First-principles data

Q: What does HSE06 give for AlMo(110) surface [No. 227] (6.5 Å thick)?
A: The work function Φ is 4.6 eV.

Q: What does r2SCAN give for Pb at the Sc position (Pb(Sc)) (site 2 of 3) in GaN6Sc5 [No. 12] (1 out of 15)?
A: The a-axis length is 5.506 Å, the b-axis length is 9.529 Å, the cell parameter along the c axis is 5.502 Å, the doped-site bond distance d_avg, averaged over the 6 nearest neighbours is 2.328 Å and the relative change in volume per atom is 1.556 %.

Task: estimate the LDA result for AlTi2(10-10) surface [No. 189] (17.3 Å thick) (remark: doubtful: it includes the strain energy of another functional's geometry).
Answer: E_surf 2.0 J/m²

Task: estimate the r2SCAN+D3(BJ) result for Ga2Ge2STe [No. 10].
Answer: V/N 25 Å3/atom

Q: What does LDA give for GeN2Zn(11-20) surface [No. 160] (4.8 Å thick)?
A: The IP is 5.8 eV.

Q: What does PBEsol give for Ni at the Pd position (Ni(Pd)) (site 3 of 4) in AgPd9Zr2 [No. 123] (1 out of 18)?
A: The D(E) averaged from about 0.4 eV below to about 0.4 eV above EF is 0.650 states/eV per atom.

Q: What does HISS give for the (110) surface of Nb2FePd [P4/mmm] (6.0 Å film)?
A: The D(E) averaged from about 0.2 eV below to about 0.2 eV above EF is 0.457 states/eV per atom.

Q: What does r2SCAN+SOC give for Ir2TiVY [No. 22]?
A: The V/N is 18 Å3/atom.

Task: estimate the rev-vdW-DF2 result for AgAl2Ti(110) surface [No. 99] (10.5 Å thick).
Answer: D(E) averaged from about 0.2 eV below to about 0.2 eV above EF 0.643 states/eV per atom

Q: What does PBEsol give for TlInAs2P4Se12 [P1]?
A: The V/N is 25 Å3/atom.

Q: What does HSE03 give for neutral Zn on the Ga site (Zn(Ga)) in Ga2RhSc4Zn [No. 166] (32 atoms per supercell)?
A: The D(E) averaged from about 0.4 eV below to about 0.4 eV above EF is 0.421 states/eV per atom.

Task: estimate the HSE06 result for K at the Ta position (K(Ta)) in θ-NTa (1 out of 18).
Answer: substitution energy E_sub 8.5 eV

Task: estimate the PET-OMat-S (machine-learned potential) result for antiperovskite Fe3NPt.
Answer: V/N 12 Å3/atom

Q: What does PBEsol give for Al9TiW2 [No. 69]?
A: The E_form is -0.2 eV/atom.

Q: What does r2SCAN+rVV10 give for BaGeNi2 [No. 166]?
A: The D(E) averaged from about 0.4 eV below to about 0.4 eV above EF is 0.653 states/eV per atom.

Task: estimate the HSE06 result for a neutral C monovacancy (V(C)) in C6Cs2FeMgN6 [No. 225] (32 atoms per supercell).
Answer: calculated largest Eg near the Fermi energy 4.081 eV, calculated occupied-unoccupied gap 4.081 eV, net magnetic moment of the simulation cell (spin only) 2 μB and highest spin magnetic moment among all atomic sites 1.238 μB

Task: estimate the r2SCAN result for a neutral Nb monovacancy (V(Nb)) (site 4 of 5) in Nb7P8Ta [No. 38] (32 atoms per supercell).
Answer: mean radial displacement of the defect's first coordination shell (positive outward) -0.013 Å and maximum atomic displacement in the host lattice 0.064 Å

Q: What does r2SCAN+SOC give for Ge3Ta4V(100) surface [No. 140] (10.0 Å thick)?
A: The D(E) averaged from about 0.2 eV below to about 0.2 eV above EF is 0.656 states/eV per atom.

Q: What does PBEsol give for the (110) surface of Sn3Sb2As [I4/mmm] (12.0 Å film)?
A: The E_surf is 0.3 J/m².

Q: What does AM05 give for Hf at the Ca position (Hf(Ca)) in CaO4W [No. 15] (1 out of 4) (remark: doubtful: it includes the strain energy of another functional's geometry)?
A: The substitution energy E_sub is 1.7 eV.

Q: What does PBEsol+D3 give for Hg5SeTe4(010) surface [No. 8] (4.6 Å thick)?
A: The electron affinity (EA) is 3.6 eV.

Q: What does HSEsol give for Cu2SSeTeZr(001) surface [No. 12] (14.0 Å thick)?
A: The calculated minimum direct energy gap is 0.964 eV.

Q: What does r2SCAN give for Ti at the Zr position (Ti(Zr)) (site 1 of 2) in AlInZr2 [No. 119] (1 out of 18)?
A: The substitution energy E_sub is 0.3 eV.

Task: estimate the TASK result for Ga2SiTe [No. 122].
Answer: hole conductivity effective mass (directional harmonic mean) 0.194 mₑ